[PBEsol + Landauer transport] Σ9(221)[1-10] STGB in CsCl-type RuAl with Ti substituted for Al, solute concentration per unit boundary area: 3.75 nm⁻² (remark: the same calculation in r2SCAN missed its lab check on pure metals' clean boundaries; the solute hardly binds there; the solute's site lies off the boundary plane; may not be converged): specific resistance added to the clean boundary's = 0.184 fΩ m², specific resistance = 1.00 fΩ m², mean electron reflection probability = 58.1 %, Landauer conductance per area = 0.5787 ×10¹⁵ S/m²
[PBEsol ΔSCF on r²SCAN geometries] monoclinic hafnium(IV) oxide, S–W defect pair (SO–WHf), charge +2, on the O site with 3 Hf at 2.04 to 2.14 Å, atom: Hf with 6 O at 2.03 to 2.26 Å and 1 S at 2.58 Å, 2.6 Å from the defect (remark: such values missed their lab check, which had only other elements; the frozen core may make Hf's shifts 10 to 20% too large): core-level Hf 4f binding-energy shift (relative to the perfect crystal) = 0.33 eV
[hybrid DFT (HSE06)] cubic yttrium sesquioxide, Hf–N defect pair (HfY–NO), charge -1, spin 1/2, on the Y site with 6 O at a mean 2.28 Å, about C1 symmetry, nucleus: N with 1 Hf at 2.03 Å and 3 Y at 2.31 to 2.34 Å, part of the defect, 5.4 Å from the atom with the most spin: isotropic ¹⁴N hyperfine coupling a = 0.16 MHz, axial ¹⁴N hyperfine coupling b (A∥ = a + 2b) = 0.03 MHz, net spin on the atom (in its Voronoi cell) = 0.000 electrons
[rev-vdW-DF2] AlCl3 adsorbed on Al-terminated γ-TiAl(110) precovered with 4.4 N(CH3)2 per nm², supercell area of 1.37 nm² (remark: this method missed its lab check on clean surfaces; the surface itself rearranges; the layer rearranges into a higher form than its reference, and a lower one may exist): adsorption energy (negative if bound) = -0.96 eV
[HISS] Si_C near the 4H-SiC(11-20)/SiO2 interface, in 4H-SiC, d = 2.0 Å from interface 1, site CN = 4 (Si) (remark: one site in one model; shallow levels aren't counted; includes a wider rearrangement of the stack): stable charge with the Fermi level at the VBM of 4H-SiC = 2 e, stable charge with the Fermi level at the CBM of 4H-SiC = -1 e
[r²SCAN+rVV10//rev-vdW-DF2] OOH adsorbed on Ru(0001) with an Cl precoverage of 5.9 nm⁻², supercell area of 1.02 nm² (remark: the same calculation in rev-vdW-DF2 missed its lab check on clean surfaces; an adsorbed state may be short-lived; a bond is so stretched that an adsorbate may be little more than its pieces; includes a transfer of charge that depends on the cell, and is probably overstated): change in adsorption energy from the clean surface (positive if weaker) = 0.50 eV
[HSE06-D3(BJ)//r²SCAN+rVV10] fluorinated (111)-oriented slab of bixbyite In2O3 with 3.4 × 10¹⁴ fluorine atoms per cm², reaction In(tfac)* + F* + Htfac(g) → In(tfac)2* + HF(g) (tfac = trifluoroacetylacetonate) at a top In atom (originally bonded to 3 O and 3 F), 1.78 nm² supercell (remark: not checked against measurements; a state may be metastable): reaction energy of the ligand's uptake = 0.28 eV
[RPBE on r²SCAN geometries] hexagonal tungsten monocarbide (space group P-6m2, hexagonal), migration of the Be interstitial (remark: not checked against measurements): migration barrier (within the (001) plane) = 5.05 eV, upper bound on the migration barrier (in all three dimensions) = 6.49 eV, solution energy at the highest saddle (against bulk Be) = 5.81 eV
[PBEsol ΔSCF on r²SCAN geometries] hexagonal boron nitride, C–vacancy defect pair (CB–VN), at the measured lattice, charge 0, atom: B with 2 N at 1.46 to 1.53 Å and 1 B at 1.99 Å, 1.3 Å from the defect (remark: such values missed their lab check, which had only other elements): core-level B 1s binding-energy shift (relative to the perfect crystal) = -0.30 eV
[DFT (r2SCAN)] amorphous In-Ga-Zn oxide (In:Ga:Zn = 5:1:3), O atom (bonded to 1 In, 1 Ga and 2 Zn; 2.65 Å from the defect) at an O vacancy (charge 0; the missing O was bonded to 2 In and 2 Zn; nearest metals Zn at 1.5 Å, In at 1.9 Å, In at 2.0 Å, Zn at 2.9 Å and Zn at 3.5 Å) (remark: not checked against measurements; a learned potential made the glass; the structure isn't a minimum in HSE06; with the core hole its sign may differ): initial-state O 1s binding-energy shift (relative to its element's mean in the defect-free film) = 0.00 eV, initial-state O 1s binding-energy shift (relative to the same atom without the defect) = -0.02 eV
[hybrid DFT (HSE06)] interstitial O near the SiO2/Si(111) interface, 5.6 Å from interface 2 in a-SiO2, bonded to 2 Si for q = 0 and to 2 Si for q = -2 (remark: one site in one model; the defect moves or rebonds away from this site; its depth differs with its charge; this method missed its lab check; includes rebonding): mass-weighted displacement ΔQ between the charge states (0/-2) = 18.1 amu^½ Å
[hybrid DFT (HSE06)] monoclinic (P21/c) ZrO2 with Eu on 6.25% of the cation sites and compensating vacancies on 1.56% of the O sites, stress-free, one quasi-random Zr30Eu2O63 cell (remark: not checked against measurements): mean optical permittivity = 4.44
[DFT (r2SCAN)] amorphous 1:1:4 indium-gallium-zinc oxide, O atom (bonded to 1 Ga and 3 Zn; 3.09 Å from the defect) at an O vacancy holding two H (charge +2; as one H on metal and a hydroxyl; the missing O was bonded to 1 In, 1 Ga and 2 Zn; nearest metals Ga at 1.9 Å, Zn at 2.0 Å, In at 2.6 Å, Ga at 3.3 Å and Zn at 3.5 Å) (remark: not checked against measurements; a learned potential made the glass; the structure isn't a minimum in HSE06; without the cell's charged background, about 0.2 eV higher per unit of positive charge; with the core hole its sign may differ): initial-state O 1s binding-energy shift (relative to its element's mean in the defect-free film) = 0.73 eV, initial-state O 1s binding-energy shift (relative to the same atom without the defect) = 0.41 eV
[HSE06 on r²SCAN+rVV10 geometries] 2H-MoS2 (P63/mmc) substitutionally doped with vanadium to 5.8×10²⁰ cm⁻³ (3.12% of the molybdenum sites), ordered uncharged dopants in a bulk layered crystal, r2SCAN+rVV10-optimized lattice of the undoped material, spin-orbit effects ignored (remark: this method missed its lab check): optical effective mass (undoped host with as many holes in rigid bands) = 0.790 m_e, unscreened plasma energy (undoped host with as many holes in rigid bands) = 1.00 eV
[LAK on r²SCAN geometries] InGaZnO4 (amorphous), O vacancy holding one H (charge 0; as H on metal; the missing O was bonded to 1 In, 1 Ga and 1 Zn; nearest metals Ga at 1.9 Å, Zn at 1.9 Å, In at 2.5 Å, Ga at 2.6 Å and In at 2.9 Å) (remark: not checked against measurements; a learned potential made the glass; it may ionize in a larger cell; this form is never the stable one in HSE06): standard deviation of the whole ESR pattern from In, Ga and H hyperfine splittings = 86.0 mT, standard deviation of the whole ESR pattern from In, Ga and H hyperfine splittings (without the nucleus that adds most) = 17.9 mT, participation ratio of the spin (as a share of a cell of about 170 atoms) = 0.036
[PBE0-D3(BJ)/SMD//B3LYP-D4] water-induced Si–O bond scission in aqueous Si(OSiH3)(OH)2-OSiH3 (a molecular model of SiO2), in neat water with 4 additional explicit waters, associative route (remark: this method missed its lab check; the change with temperature is unreliable): log10 of the Eyring rate per bond in s⁻¹ (80 °C, in pure water) = -0.2, log10 of the Eyring rate per bond in s⁻¹ (160 °C, in pure water) = 0.0
[PBE0-D3(BJ)/SMD//B3LYP-D4] aqueous cleavage of the Si-C bond of SiF3-C≡CH (a cluster model of a low-k film, as made or after a plasma) by water, in neat water with 3 additional explicit waters, associative route (remark: this method missed its lab check): Gibbs energy barrier at 25 °C (largest rise from the reactants or any minimum reached first) = 73.3 kJ/mol, log10 of the Eyring rate per bond in s⁻¹ (25 °C, in pure water) = 0.0
[ωB97M-V/SMD//B3LYP-D4] second transition state in the aqueous cleavage of the Si-O bond of Si(CH3)2(OH)-OSi(OH)3 (a cluster model of a low-k organosilicate) by F⁻ with NH4⁺, 3 further explicit waters, etchant at 1 mol/L, its parts already together, associative path; at this point: Si-O breaks and H transfer: Si-O Wiberg bond order (bond to the leaving group) = 0.18, intrinsic atomic orbital charge on the central Si = 1.74 e, intrinsic atomic orbital charge on the leaving O = -1.05 e
[HSE06 on r²SCAN geometries] SiC (space group P63mc), Al on Si's site at the Si core of the basal 90° Shockley partial, 4H polytype, Burgers vector 1/3⟨1-100⟩, line along ⟨11-20⟩, glide plane (0001), core structure: glide set, with the single-period reconstruction, one defect per 12.3 Å of line (remark: the same calculation in r2SCAN missed its lab check in Si): binding energy to the dislocation (positive if they attract, Fermi level 0.76 eV above the valence band) = 1.66 eV, binding energy to the dislocation (positive if they attract, Fermi level 2.61 eV above the valence band) = 0.47 eV
[optB86b-vdW on r²SCAN geometries] cubic platinum dialuminide (space group Fm-3m, cubic), Be dissolved, element-rich limits at μi = μi(pure element) or where a vacancy formation energy reaches zero, other compounds neglected (remark: the same calculation in r2SCAN missed its lab check): equilibrium activation energy of diffusion by Al vacancies, from its most stable site (Pt-rich) = 1.94 eV, equilibrium activation energy of diffusion by Al vacancies, from its most stable site (Al-rich) = 4.44 eV
[transition-state theory on HSE06-D3(BJ)//r²SCAN+rVV10 with a ωB97M-V cluster correction] NH2/NH-terminated β-Si3N4(0001) (6.0 NH2/nm², 6.0 NH/nm²), etch step (*N)2(*NH)GeF + HF(g) + H2O(g) → (*N)2GeF2···*NH2 + H2O(g) (HF adding across the Ge-N back bond (to *NH), with H2O as the proton's relay; Ge in place of the reacting Si atom), cell area 1.50 nm² (remark: r2SCAN+rVV10 missed its lab check on barriers; a proton is already shared or passed in the adsorbed state): log10 of the rate constant of crossing the barrier in s⁻¹ (from the adsorbed state, 25 °C) = -7.2, log10 of the rate constant of crossing the barrier in s⁻¹ (from the adsorbed state, 250 °C) = 1.0, log10 of the rate constant of crossing the barrier in s⁻¹ (from the adsorbed state, 600 °C) = 5.3
[DFT (r2SCAN)] Hf_Zn-doped Zn2SnO4 (P4122) at 3.12% Zn-site occupancy, 7.7×10²⁰ cm⁻³, periodic supercell, dopant charge state q = 0, site next to 6 O, undoped r2SCAN cell parameters, SOC not included (remark: not checked against measurements): Fermi level above the conduction band edge (undoped host with as many electrons in jellium) = 1.388 eV
[rev-vdW-DF2 on r²SCAN+rVV10 geometries] single Cs adatom on suspended monolayer 1H (trigonal prismatic) MoS2 with one Mo site occupied by Nb (remark: the same calculation in r2SCAN+rVV10 missed its lab check): binding energy (at its deepest site, against the free atom, positive if bound) = 3.71 eV, energy relative to the free atom (at the transition state for passing through) = 11.19 eV, energy relative to an adatom on the pristine sheet (at its deepest site) = -1.87 eV, energy relative to an adatom on the pristine sheet (at the transition state for passing through) = 13.04 eV
[B3LYP-D4/C-PCM] first transition state in the aqueous oxidation of the Si-Ge bond of Si(GeH3)(OH)F-GeH3 (a cluster model of SiGe) by peracetic acid, 3 further explicit waters, etchant at 1 mol/L, multistep oxidation; at this point: Si-O forms and H transfer: Si-Ge distance (bond to the leaving group) = 2.398 Å, magnitude of the imaginary frequency = 169 cm-1, Si-O distance (forming bond) = 2.194 Å, angle between the forming bond and the bond to the leaving group = 86 degrees
[binary-encounter-Bethe (BEB) theory on G0W0 levels//ωB97X-D3(BJ)] gaseous CHClBrI, name: bromochloroiodomethane (remark: not checked against measurements): total electron-impact ionization cross section at 70 eV = 15.2 Å², total electron-impact ionization cross section at 100 eV = 14.2 Å², total electron-impact ionization cross section at 200 eV = 10.6 Å², total electron-impact ionization cross section at 500 eV = 5.95 Å², total electron-impact ionization cross section at 1000 eV = 3.54 Å²
[DFT (r2SCAN)] diamond-cubic germanium (space group Fd-3m, cubic), In–vacancy pair (InGe–VGe), ground-state structure at each charge state q: lowest principal value of the elastic dipole (positive if it expands the crystal) (charge -2, Fermi level at the valence band top) = -18.2 eV, middle principal value of the elastic dipole (positive if it expands the crystal) (charge -2, Fermi level at the valence band top) = -3.2 eV, highest principal value of the elastic dipole (positive if it expands the crystal) (charge -2, Fermi level at the valence band top) = 2.0 eV
[LAK on r²SCAN geometries] amorphous 1:2:1 indium-gallium-zinc oxide, O atom (bonded to 1 In, 1 Ga and 2 Zn; 3.43 Å from the defect) at an O vacancy (charge +2; the missing O was bonded to 1 In, 1 Ga and 1 Zn; nearest metals Zn at 2.4 Å, Ga at 2.8 Å, In at 2.9 Å, Ga at 3.1 Å and Ga at 3.2 Å) (remark: such values missed their lab check; a learned potential made the glass): quadrupole coupling C_Q of ¹⁷O = 3.71 MHz
[r²SCAN+rVV10] SiMe2(NMe2)2 adsorbed on α-cristobalite SiO2(101) with 4.9 F per nm², coverage 0.61 per nm², intact: net Bader charge on the adsorbate = 0.11 e, vacuum level shift on adsorption = -1.14 eV
[r²SCAN+rVV10//rev-vdW-DF2] elementary step H2* → 2H* on Rh(211) with a Cl precoverage of 5.6 × 10¹⁴ atoms/cm², supercell area of 1.07 nm² (remark: the same calculation in rev-vdW-DF2 missed its lab check on clean surfaces' barriers; the slab's lower magnetic state isn't used; the top lies below the separated reactants or products): activation barrier from the adsorbed reactant = -0.03 eV, reverse activation barrier from the separately adsorbed products = 0.51 eV, energy of the transition state relative to the gas-phase reactant = -0.47 eV, energy of the transition state less that on the clean surface, both relative to the gas = 0.28 eV
[LC-ωPBE-D3(BJ)/SMD//B3LYP-D4 with no outer waters] aqueous conversion of [Pb(C2H7NO)(OH)]⁺ (distorted trigonal pyramidal, singlet, ligand bound by 1 alcohol OH and 1 amine N, protonated at coordinated alcohol O) to [Pb(C2H6NO)(H2O)]⁺ (trigonal pyramidal, singlet, ligand bound by 1 alcohol O and 1 amine N), balanced by liquid water; ligand, in any protonation state: ethanolamine (remark: not checked against measurements): standard Gibbs energy change at 25 °C = -1.4 kJ/mol
[DFT (r2SCAN)] tetragonal (P42/nmc) ZrO2 with Mg on 6.25% of the cation sites and Ta on 12.5% of the cation sites, stress-free, one quasi-random Zr26Ta4Mg2O64 cell (remark: not checked against measurements): shortest edge of the pseudocubic cell = 5.065 Å, middle edge of the pseudocubic cell = 5.079 Å, longest edge of the pseudocubic cell = 5.228 Å
[r²SCAN molecular dynamics] fluorinated α-Al2O3 (0001) with terminal and bridging F coverages of 5.1 and 5.1 nm⁻², recoil ejection of AlF from the surface, 33.07 eV recoil along the outward surface normal applied to AlF as a unit, bridging ligands included, 5 Al-O and 2 F-Al surface bonds, Al 3.24 Å beneath the topmost atom, 1.37 nm² supercell, T = 0 K, single MD trajectory, fragment taken as the kicked atoms with any ligands carried along, less any that detached: rise of the departing fragment (at 37.67 fs) = 3.55 Å, rise of the departing fragment (at 44.59 fs) = 4.02 Å, rise of the departing fragment (at 53.11 fs) = 4.51 Å, rise of the departing fragment (at 64.49 fs) = 5.04 Å, rise of the departing fragment (at 78.71 fs) = 5.53 Å, rise of the departing fragment (at 97.52 fs) = 6.01 Å